First-principles data

Hf2NiRuSb2 in I-42d, #122; r2SCAN + spin-orbit coupling; valence spin splitting: 5 meV; valence spin splitting coefficient α: 0.18 eV Å; conduction spin splitting: 1 meV
Al2TeS2 in I41md, #109; r2SCAN + spin-orbit coupling; valence spin splitting: 70 meV; conduction spin splitting: 12 meV; conduction spin splitting coefficient α: 0.33 eV Å
InBrF2 in C2/m; r2SCAN + spin-orbit coupling; valence spin splitting: 0.00 meV; valence spin splitting coefficient α: 0.00 eV Å; conduction spin splitting: 0.00 meV; conduction spin splitting coefficient α: 0.00 eV Å
RbLaBe2F8 in R-3, #148; r2SCAN + spin-orbit coupling; valence spin splitting: 0.00 meV; valence spin splitting coefficient α: 0.00 eV Å; conduction spin splitting: 0.00 meV; conduction spin splitting coefficient α: 0.00 eV Å
Rb2Ge2O3 in I213, #199; r2SCAN + spin-orbit coupling; valence spin splitting: 0.00 meV; conduction spin splitting: 59 meV; conduction spin splitting coefficient α: 0.50 eV Å
AgScS2 in R-3m, #166; r2SCAN + spin-orbit coupling; valence spin splitting: 0.00 meV; valence spin splitting coefficient α: 0.00 eV Å; conduction spin splitting: 0.00 meV; conduction spin splitting coefficient α: 0.00 eV Å
barium disulfide (BaS2) in Immm, #71; r2SCAN + spin-orbit coupling; valence spin splitting: 0.00 meV; valence spin splitting coefficient α: 0.00 eV Å; conduction spin splitting: 0.00 meV; conduction spin splitting coefficient α: 0.00 eV Å
KTlIn2Te4 in I422, #97; r2SCAN + spin-orbit coupling; valence spin splitting: 0.00 meV; conduction spin splitting: 110 meV
lithium gallium hydride (LiGaH4) in Cmcm, #63; r2SCAN + spin-orbit coupling; valence spin splitting: 0.00 meV; valence spin splitting coefficient α: 0.00 eV Å; conduction spin splitting: 0.00 meV; conduction spin splitting coefficient α: 0.00 eV Å
Ba4OF6 in P42/nmc, #137; r2SCAN + spin-orbit coupling; valence spin splitting: 0.00 meV; valence spin splitting coefficient α: 0.00 eV Å; conduction spin splitting: 0.00 meV; conduction spin splitting coefficient α: 0.00 eV Å
RbHC4O4Cl6 in C2/c, #15; r2SCAN + spin-orbit coupling; valence spin splitting: 0.00 meV; valence spin splitting coefficient α: 0.00 eV Å; conduction spin splitting: 0.00 meV; conduction spin splitting coefficient α: 0.00 eV Å
FeSi4P4 in P1, #1; r2SCAN + spin-orbit coupling; valence spin splitting: 1 meV; conduction spin splitting: 9 meV
BaAlBO4 in Cm, #8; r2SCAN + spin-orbit coupling; valence spin splitting: 0.00 meV; conduction spin splitting: 0.00 meV
RbMgAuTe2 in Cmme, #67; r2SCAN + spin-orbit coupling; valence spin splitting: 0.00 meV; valence spin splitting coefficient α: 0.00 eV Å; conduction spin splitting: 0.00 meV; conduction spin splitting coefficient α: 0.00 eV Å
HgGeBr2 in R3m, #160; r2SCAN + spin-orbit coupling; valence spin splitting: 27 meV; conduction spin splitting: 0.00 meV
K4CaF6 in R-3c, #167; r2SCAN + spin-orbit coupling; valence spin splitting: 0.00 meV; valence spin splitting coefficient α: 0.00 eV Å; conduction spin splitting: 0.00 meV; conduction spin splitting coefficient α: 0.00 eV Å
CsCdBr2F in P4/mmm, #123; r2SCAN + spin-orbit coupling; valence spin splitting: 0.00 meV; valence spin splitting coefficient α: 0.00 eV Å; conduction spin splitting: 0.00 meV; conduction spin splitting coefficient α: 0.00 eV Å
C18H16O5 in P-1, #2; r2SCAN + spin-orbit coupling; valence spin splitting: 0.00 meV; valence spin splitting coefficient α: 0.00 eV Å; conduction spin splitting: 0.00 meV; conduction spin splitting coefficient α: 0.00 eV Å
BaSnOS in Pbcm; r2SCAN + spin-orbit coupling; valence spin splitting: 0.00 meV; valence spin splitting coefficient α: 0.00 eV Å; conduction spin splitting: 0.00 meV; conduction spin splitting coefficient α: 0.00 eV Å
C5H12BaCl2O11P2 in C2/m, #12; r2SCAN + spin-orbit coupling; valence spin splitting: 0.00 meV; valence spin splitting coefficient α: 0.00 eV Å; conduction spin splitting: 0.00 meV; conduction spin splitting coefficient α: 0.00 eV Å
TlScGeSe3 in P21/m; r2SCAN + spin-orbit coupling; valence spin splitting: 0.00 meV; valence spin splitting coefficient α: 0.00 eV Å; conduction spin splitting: 0.00 meV; conduction spin splitting coefficient α: 0.00 eV Å
LaTiNbO6 in C2, #5; r2SCAN + spin-orbit coupling; valence spin splitting: 7 meV; conduction spin splitting: 2 meV
LuAgP2S6 in P-31c, #163; r2SCAN + spin-orbit coupling; valence spin splitting: 0.00 meV; valence spin splitting coefficient α: 0.00 eV Å; conduction spin splitting: 0.00 meV; conduction spin splitting coefficient α: 0.00 eV Å
C12H21NO2 in P-1, #2; r2SCAN + spin-orbit coupling; valence spin splitting: 0.00 meV; valence spin splitting coefficient α: 0.00 eV Å; conduction spin splitting: 0.00 meV; conduction spin splitting coefficient α: 0.00 eV Å
K2Ca3Cl8 in C2/m, #12; r2SCAN + spin-orbit coupling; valence spin splitting: 0.00 meV; valence spin splitting coefficient α: 0.00 eV Å; conduction spin splitting: 0.00 meV; conduction spin splitting coefficient α: 0.00 eV Å
K3Tl3SnO8 in R-3m, #166; r2SCAN + spin-orbit coupling; valence spin splitting: 0.00 meV; valence spin splitting coefficient α: 0.00 eV Å; conduction spin splitting: 0.00 meV; conduction spin splitting coefficient α: 0.00 eV Å
Rb2ThI5Br in I4mm, #107; r2SCAN + spin-orbit coupling; valence spin splitting: 0.00 meV; valence spin splitting coefficient α: 0.12 eV Å; conduction spin splitting: 0.00 meV
ScAsTe in Pnma, #62; r2SCAN + spin-orbit coupling; valence spin splitting: 0.00 meV; valence spin splitting coefficient α: 0.00 eV Å; conduction spin splitting: 0.00 meV; conduction spin splitting coefficient α: 0.00 eV Å
InAlTeO6 in P-31c, #163; r2SCAN + spin-orbit coupling; valence spin splitting: 0.00 meV; valence spin splitting coefficient α: 0.00 eV Å; conduction spin splitting: 0.00 meV; conduction spin splitting coefficient α: 0.00 eV Å
Sr4(CN2)N2 in Pnma, #62; r2SCAN + spin-orbit coupling; valence spin splitting: 0.00 meV; valence spin splitting coefficient α: 0.00 eV Å; conduction spin splitting: 0.00 meV; conduction spin splitting coefficient α: 0.00 eV Å
Na3ScAl2Se6 in C2/m, #12; r2SCAN + spin-orbit coupling; valence spin splitting: 0.00 meV; valence spin splitting coefficient α: 0.00 eV Å; conduction spin splitting: 0.00 meV; conduction spin splitting coefficient α: 0.00 eV Å
Ca6PbO8 in Fm-3m, #225; r2SCAN + spin-orbit coupling; valence spin splitting: 0.00 meV; valence spin splitting coefficient α: 0.00 eV Å; conduction spin splitting: 0.00 meV; conduction spin splitting coefficient α: 0.00 eV Å